Computed values

Task: estimate the r2SCAN result for a neutral native Ta interstitial in Ti$_3$Ta$_4$NbC$_4$ (P3m1) (supercell size: 48 atoms).
Answer: density of states within about 0.4 eV of the Fermi level 0.514 states/eV per atom

Task: estimate the PBEsol result for a neutral C-on-N antisite defect in Ta$_2$CN (Cmc2$_1$) (supercell size: 32 atoms).
Answer: density of states within about 0.4 eV of the Fermi level 0.536 states/eV per atom

Q: What does PBEsol give for Chevrel-phase YMo$_6$S$_8$ (R-3)?
A: The density of states within about 0.4 eV of the Fermi level is 0.366 states/eV per atom.

Q: What does r2SCAN+SOC give for Ta substituting for V in V2AlC MAX phase (P63/mmc) (1 in 16)?
A: The density of states within about 0.4 eV of the Fermi level is 0.516 states/eV per atom.

Task: estimate the MVS result for a substitutional Mo impurity at the Ti site (site 3 of 3) in Ti$_3$W$_3$Al$_2$C$_4$ (P3m1) (16.7% Mo substitution).
Answer: density of states within about 0.4 eV of the Fermi level 0.455 states/eV per atom

Q: What does PBEsol give for a neutral Te-site vacancy (site 3 of 3) in Sc$_5$SbTe$_5$ (P-1) (supercell size: 33 atoms)?
A: The density of states within about 0.4 eV of the Fermi level is 0.497 states/eV per atom.

Q: What does HISS give for Ta$_2$Ni$_5$ (C2/c)?
A: The density of states within about 0.4 eV of the Fermi level is 0.542 states/eV per atom.

Task: estimate the r2SCAN+D3(BJ) result for W$_4$MoO$_{12}$ (I4/mmm).
Answer: density of states within about 0.4 eV of the Fermi level 0.326 states/eV per atom, spin polarisation near the Fermi level 6.42 % and largest spin moment on one atom 1.331 μB

Task: estimate the PBEsol result for a neutral Ca-site vacancy (site 1 of 2) in Ca$_8$As$_5$S (I-4) (supercell size: 28 atoms) (remark: doubtful: this method may have relaxed the cell to another structure than the given one).
Answer: density of states within about 0.4 eV of the Fermi level 0.413 states/eV per atom

Task: estimate the r2SCAN result for CoSi4 (P3121).
Answer: density of states within about 0.4 eV of the Fermi level 0.210 states/eV per atom

Q: What does r2SCAN give for Nb$_2$VMo (F-43m)?
A: The density of states within about 0.4 eV of the Fermi level is 1.171 states/eV per atom.

Q: What does r2SCAN+rVV10 give for a substitutional Mg impurity at the Al site in D0c Pt$_3$Al (1 out of 8)?
A: The density of states within about 0.4 eV of the Fermi level is 0.526 states/eV per atom.

Task: estimate the SCAN+rVV10 result for a substitutional As impurity at the Se site (site 1 of 5) in Nb$_2$W$_2$S$_3$Se$_5$ (Pm) (1 out of 10).
Answer: density of states within about 0.4 eV of the Fermi level 0.427 states/eV per atom

Q: What does PBEsol give for a neutral Bi vacancy in Ba5Sn2Bi (I4/mcm) (32-atom cell)?
A: The density of states within about 0.4 eV of the Fermi level is 0.699 states/eV per atom.

Task: estimate the PBEsol result for a substitutional Ge impurity at the Co site in Co$_2$HfSi$_2$ (I4/mmm) (1 out of 10).
Answer: density of states within about 0.4 eV of the Fermi level 0.554 states/eV per atom

Q: What does r2SCAN give for a substitutional W impurity at the Zr site in ZrTiSe$_4$ (P2/m) (1 out of 4)?
A: The density of states within about 0.4 eV of the Fermi level is 0.393 states/eV per atom.